Simulation summary

According to r2SCAN, the (100) surface of MgRh2Zn2 [P4/mbm] (6.9 Å film) has an E_vac − EF of 4.32 eV.
According to r2SCAN, a (11-20)-oriented B4PAs2Sb surface [R3m] (3.4 Å thick layer) has a surface formation energy of 0.98 J/m^2.
At the r2SCAN+rVV10 level, CrHfS2Te2 [P2/m] shows a maximum spin magnetic moment on a single atom of 2.956 Bohr magnetons.
According to r2SCAN+SOC, AlB2-type ZrB2 has a DOS within ~0.4 eV of EF of 0.089 states/eV per atom.
According to HSE03, a (010)-oriented TbH2O2Cl surface [P21/m] (3.6 Å thick layer) (remark: not the ground state; doubtful: the cells may differ in a second way, such as a distortion that only some of them made, so their differences needn't come from the stated change) has an ionization potential of 7.01 eV.
According to PBEsol, a (110)-oriented film of Zr5NO2 (around 10 Å in thickness, indices relative to the ordered structure's axes, outermost O exchanged for Se) has an E_vac − EF of 3.48 eV.
At the mBEEF level, a (100)-oriented NbTiSi4 surface [C2/m] (20.4 Å thick layer) (remark: doubtful: it includes the strain energy of another functional's geometry) shows a surface formation energy of 1.57 J/m^2.
According to r2SCAN, EuBa3H4Cl4 [I4mm] has a bulk elastic modulus of 37 GPa.
At the r2SCAN level, the point defect Au_Ni in Ga6Ni2Co [P-3m1] (1-in-8 replacement) shows a unit-cell parameter a of 3.994 angstrom, a c of 9.842 angstrom, a mean distance between the dopant and its 8 nearest neighbours of 2.633 angstrom and a volume change per atom of 2.232 %.
At the r2SCAN level, the point defect Zn_Co in D019 Co3Mo [P63/mmc] (1-in-18 replacement) (remark: doubtful) shows a unit-cell parameter a of 5.091 angstrom, a c of 4.126 angstrom, a mean distance between the dopant and its 12 nearest neighbours of 2.566 angstrom and a volume change per atom of 1.764 %.
At the WC level, the (110) surface of Pb2CdSeTe2 [C2/m] (8.3 Å film) shows an ionization potential of 4.74 eV.
According to r2SCAN, the point defect Mg_Ga in a sheet of GaInSSe (1-in-9 replacement) has an ionization potential of 6.08 eV.
At the HSE06 level, Re substituting for Mo in VMoC [P3m1] (25% Re) shows a DOS within ~0.4 eV of EF of 0.370 states/eV per atom.
According to r2SCAN, Pd4RuSc5 [P4/mmm] has an E_form of -0.90 eV atom⁻¹.
At the r2SCAN+rVV10 level, a (110)-oriented Ni3Ca2O8 surface [C2/m] (15.0 Å thick layer) shows a surface formation energy of 1.42 J/m^2.
According to r2SCAN, Sn substituting for Ta in Ti2Ta2C3 [P-1] (1 in 8) has a unit-cell parameter a of 3.139 angstrom, a b-axis length of 5.328 angstrom, a c of 5.449 angstrom, a mean distance between the dopant and its 5 nearest neighbours of 2.368 angstrom and a volume change per atom of 1.145 %.